| Compound | Symmetry | Case | Functional | Remark | Formation energy [eV] |
|---|---|---|---|---|---|
| CsRb₂YI₆ | R3, No. 146 | V(Rb)⁰ defect (site 1 of 2), 30 atoms per supercell, pure elements as reference | r²SCAN | - | 4.3 |
| Cd₆HgS₅Se₂ | R3m, No. 160 | V(S)⁰ defect (site 4 of 5), 42 atoms per supercell, pure elements as reference | PBEsol | - | 2.8 |
| ScHf₂Zr₄Ti | P4/mmm, No. 123 | Sc(Hf)⁰ defect (next to 4 Ti and 8 Zr), 32 atoms per supercell, pure elements as reference | PET-MAD-S 1.6 (machine-learned potential) | - | 0.0 |
| In₄Ga₃P₂As₅ | R3m, No. 160 | Pᵢ⁰ defect, 42 atoms per supercell, pure elements as reference | PET-OMat-S (machine-learned potential) | - | 1.7 |
| Mg4La5Al | P4/mmm | neutral Mg-on-Al antisite, 40-atom cell, from the pure elements | LDA | doubtful: it includes the strain energy of another functional's geometry | 0.3 |
| Hf₃Pd₄Ge₂Si₂ | C2/m, No. 12 | Si(Pd)⁰ defect, 33 atoms per supercell, pure elements as reference | OFR2 | doubtful: it includes the strain energy of another functional's geometry | 2.3 |
| IrCo₂Ni₂Al₅ | P4mm, No. 99 | V(Ni)⁰ defect (next to 8 Al, 2 Co and 4 Ni), 40 atoms per supercell, pure elements as reference | r²SCAN | - | 1.5 |
| PdNb₂S₆ | C2/m, No. 12 | V(Nb)⁰ defect, 27 atoms per supercell, pure elements as reference | r²SCAN | doubtful: it includes the strain energy of another functional's geometry | 6.8 |
| SrAg₆Zn₆ | C2/m, No. 12 | Agᵢ⁰ defect, 26 atoms per supercell, pure elements as reference | HSE06 | doubtful: it includes the strain energy of another functional's geometry | 2.2 |
| Cs2BaSn2Te4 | C2/m | neutral Te vacancy (7-fold site), 27-atom cell, from the pure elements | PET-OMat-S (machine-learned potential) | - | 1.9 |
| ordered Ge₁.₅Si₃.₅C | P3m1, No. 156 | Ge(Si)⁰ defect (site 1 of 7), 36 atoms per supercell, pure elements as reference | PBEsol | - | 0.2 |
| LaZn₃Si | I4mm, No. 107 | Zn(Si)⁰ defect, 25 atoms per supercell, pure elements as reference | r2SCAN+SOC | doubtful: it includes the strain energy of another functional's geometry | 0.6 |
| Pt₇Cu₂ | P3̄1m, No. 162 | V(Pt)⁰ defect (next to 6 Cu and 6 Pt), 27-atom host supercell, Pt-rich regime | r2SCAN+SOC | doubtful: it includes the strain energy of another functional's geometry | 1.2 |
| Al₂NP | Pmn2₁, No. 31 | P(Al)⁰ defect (4-fold site), 32 atoms per supercell, pure elements as reference | HSE06 | doubtful: it includes the strain energy of another functional's geometry | 2.2 |
| LiLaC₂O₆ | C2/c, No. 15 | Oᵢ⁰ defect, 40 atoms per supercell, pure elements as reference | PBEsol | - | 1.6 |
| Ta₈Pt | I4/mmm, No. 139 | Hᵢ⁰ defect, 27-atom host supercell, Ta-rich regime | r²SCAN | - | -0.3 |
| PdNi5Se8 | I-4m2 | neutral Ni vacancy (6-fold site), 28-atom cell, from the pure elements | PET-OMat-S (machine-learned potential) | - | 1.9 |
| Mg2GeO4 | Fddd | neutral Ge vacancy, 28-atom cell, from the pure elements | HSE06 | doubtful: it includes the strain energy of another functional's geometry | 12.0 |
| Ba3SrFe2O9 | P-3m1 | neutral O vacancy (6-fold site), 45-atom cell, from the pure elements | r2SCAN+rVV10 | not the ground state | 1.3 |
| BaAgAuSnSe₄ | C2, No. 5 | Agᵢ⁰ defect, 32 atoms per supercell, pure elements as reference | PBEsol | - | 1.1 |
| PtPd₂Cu₉ | P4/mmm, No. 123 | V(Pd)⁰ defect, 48 atoms per supercell, pure elements as reference | HSE06 | doubtful: it includes the strain energy of another functional's geometry | 1.8 |
| Ba₂AuP | R3̄m, No. 166 | V(P)⁰ defect, 28 atoms per supercell, pure elements as reference | r²SCAN | doubtful | 2.4 |
| Sr₂Rh₄InAs₃ | P4̄m2, No. 115 | V(Rh)⁰ defect (site 2 of 3), 30 atoms per supercell, pure elements as reference | vdW-DF | doubtful: it includes the strain energy of another functional's geometry | 0.7 |
| ZrIr₂Pt | P4/mmm, No. 123 | V(Pt)⁰ defect, 32 atoms per supercell, pure elements as reference | PBEsol | - | 3.6 |
| Au₅Ag₄Zn₄ | P1̄, No. 2 | Ag(Au)⁰ defect (next to 3 Ag, 4 Au and 5 Zn), 26 atoms per supercell, pure elements as reference | r²SCAN | - | 0.3 |
| Ga₄Al₂N₃P₃ | P2, No. 3 | V(P)⁰ defect (next to 2 Al and 2 Ga), 24 atoms per supercell, pure elements as reference | HSE06 | doubtful: it includes the strain energy of another functional's geometry | 1.8 |
| Cd4Zn2S5Se | P3m1 | neutral Cd vacancy (site 4 of 4), 36-atom cell, from the pure elements | BEEF-vdW | - | 3.7 |
| CsHgAlF₆ | P312, No. 149 | Csᵢ⁰ defect, 27 atoms per supercell, pure elements as reference | SevenNet-l3i5 (machine-learned potential) | - | -2.4 |
| MgCrF₆ | P312, No. 149 | V(F)⁰ defect, 24 atoms per supercell, pure elements as reference | r²SCAN | - | 2.8 |
| FeCo₂Pt | P4/mmm, No. 123 | Co(Fe)⁰ defect, 32 atoms per supercell, pure elements as reference | r²SCAN | - | 0.3 |
| NbMoCr4 | F-43m | neutral Cr vacancy, 24-atom cell, from the pure elements | r2SCAN+rVV10 | - | 2.1 |
| CsCdZn₃As₃ | Pmm2, No. 25 | V(As)⁰ defect (next to 2 Cd and 2 Zn), 32 atoms per supercell, pure elements as reference | LDA | doubtful: it includes the strain energy of another functional's geometry | 1.6 |